r2SCAN + spin-orbit coupling gives conduction electrons in monoclinic AuYSrSe$_{3}$ (P2$_{1}$/m) (remark: The undoped crystal's own electrons and holes change the coefficient by 10 μV/K or more up to 10¹⁸ per cm³ at 600 K and up to 10¹⁹ at 900 K, and the second set's often at heavier doping and lower temperature too. Those values hang on the gap, and on giving electrons and holes the same relaxation time. r2SCAN usually makes a gap too narrow. HSE06 gives these bands a gap of 0.91 eV) a highest power factor over relaxation time (300 K) of 4.4 ×10¹⁰ W/(m K² s), a highest power factor over relaxation time (600 K) of 11 ×10¹⁰ W/(m K² s) and a highest power factor over relaxation time (900 K) of 16 ×10¹⁰ W/(m K² s).
DFT-r2SCAN predicts that GdRuO4 (P-1) has a highest phonon frequency of 764 cm-1, a highest longitudinal phonon frequency at gamma of 762 cm-1, a mean phonon frequency of 345 cm-1, a Debye temperature of the mean phonon frequency of 663 K, a widest phonon gap of 15 cm-1 and a zero point energy of 64.2 meV/atom.
DFT-r2SCAN predicts that tetragonal CoLaGe (P4/nmm) has a vibrational free energy (50 K) of 26 meV/atom, a vibrational free energy (100 K) of 22 meV/atom, a vibrational free energy (200 K) of 1 meV/atom, a vibrational free energy (298 K) of -32 meV/atom, a vibrational free energy (600 K) of -175 meV/atom and a vibrational free energy (1000 K) of -424 meV/atom.
r2SCAN and r2SCAN+rVV10 gives orthorhombic V$_{2}$O$_{5}$ (Pnma) a highest polar longitudinal frequency of 1104 cm-1.
r2SCAN+U gives rhombohedral MoVF$_{6}$ (R$\bar{3}$) (at 300 K) a cubic forces at classical thermal displacements percent of harmonic of 19, a four phonon percent of heat carrying phonons scattering of 10 and a tunnelling percent of conductivity of 4.
r2SCAN+rVV10 gives trigonal ScAgTe$_{2}$ (P$\bar{3}$m1) (at 300 K) a frequency below which heat is carried in 100 nm grains (50%) of 74 cm-1 and a frequency below which heat is carried in 100 nm grains (90%) of 198 cm-1.
r2SCAN+rVV10 and r2SCAN gives tetragonal AlGaCu$_{2}$Te$_{4}$ (I$\bar{4}$) a largest shear thickness coupling k2 of 0.1 %, a largest clamped film e31f of 0.07 C/m² and a largest harvesting figure of 0 GPa.
DFT-r2SCAN predicts that Hf2Pt2AlBi (I-42d) (remark: signs depend on the cell's orientation) has a piezoelectric strain coefficient (d14) of -1.0 pC/N and a piezoelectric strain coefficient (d36) of 0.5 pC/N.